Calculated properties

Q: What does DFT-r2SCAN give for cubic Hf4Ni3CuSn4 [P-43m]?
A: The resistivity at 300 K of a square wire 8 nm wide in r2SCAN is 45.2 μΩ cm.

Task: estimate the DFT-r2SCAN result for hexagonal Mg2HfB6 [P6/mmm].
Answer: resistivity at 300 K of a square wire 8 nm wide in r2SCAN 22.4 μΩ cm

Task: estimate the DFT-r2SCAN result for orthorhombic YSc2P2S [Immm].
Answer: resistivity at 300 K of a square wire 8 nm wide in r2SCAN 27.5 μΩ cm

Task: estimate the DFT-r2SCAN result for hexagonal ordered Zr0.25Ti0.75B2 [P6/mmm].
Answer: resistivity at 300 K of a square wire 8 nm wide in r2SCAN 26.6 μΩ cm

Task: estimate the DFT-r2SCAN result for tetragonal Sc6RhN4 [I4/mmm].
Answer: resistivity at 300 K of a square wire 8 nm wide in r2SCAN 20.6 μΩ cm

Q: What does DFT-r2SCAN give for hexagonal Rb2KAg9Au6 [P6/mmm]?
A: The resistivity at 300 K of a square wire 8 nm wide in r2SCAN is 15.3 μΩ cm.

Q: What does DFT-r2SCAN give for LiC6 [P6/mmm]?
A: The resistivity at 300 K of a square wire 8 nm wide in r2SCAN is 11.2 μΩ cm.

Task: estimate the DFT-r2SCAN result for orthorhombic Ni3PtZn4 [Pmmm].
Answer: resistivity at 300 K of a square wire 8 nm wide in r2SCAN 10.3 μΩ cm

Q: What does DFT-r2SCAN give for DyCu2Ga3 [P6/mmm]?
A: The resistivity at 300 K of a square wire 8 nm wide in r2SCAN is 32.6 μΩ cm.

Task: estimate the DFT-r2SCAN result for orthorhombic LaNiC2 [Amm2].
Answer: resistivity at 300 K of a square wire 8 nm wide in r2SCAN 72.0 μΩ cm

Q: What does DFT-r2SCAN give for tetragonal SrCu9Al4 [I4/mcm]?
A: The resistivity at 300 K of a square wire 8 nm wide in r2SCAN is 22.8 μΩ cm.

Task: estimate the DFT-r2SCAN result for orthorhombic Rb2Ag5Au5 [Pmmm].
Answer: resistivity at 300 K of a square wire 8 nm wide in r2SCAN 15.0 μΩ cm

Task: estimate the DFT-r2SCAN result for cubic Sc3HfN4 [Pm-3m].
Answer: resistivity at 300 K of a square wire 8 nm wide in r2SCAN 24.5 μΩ cm

Q: What does DFT-r2SCAN give for tetragonal Ti5CN4 [I4/m]?
A: The resistivity at 300 K of a square wire 8 nm wide in r2SCAN is 20.5 μΩ cm.

Q: What does DFT-r2SCAN give for LuB4 [P4/mbm]?
A: The resistivity at 300 K of a square wire 8 nm wide in r2SCAN is 32.9 μΩ cm.